- Ge(110) with a monolayer of H (one on each outermost Ge atom), etch step (*Ge)(*GeH)2GeH + HF(g) + NH3(g) → (*Ge)(*GeH)2GeF + H2(g) + NH3(g) (HF replacing H, with NH3 as the proton's relay), 1.36 nm² cell: HSE06-D3(BJ)//r2SCAN+rVV10 (remark: its k-points omit Γ, so the gap may be too wide) computed thin-slab energy gap before the reaction step, taking surface states into account 2.47 eV, E_HOMO − E_vac of the slab before reaction -5.15 eV, slab LUMO energy vs. vacuum before the reaction step -2.68 eV, computed thin-slab energy gap at the reaction saddle point, taking surface states into account 2.34 eV, computed Eg (thin slab with surface states, after the step, any gaseous product desorbed) 2.48 eV, highest occupied energy level of the slab relative to vacuum after the reaction step and removal of any gaseous product -5.36 eV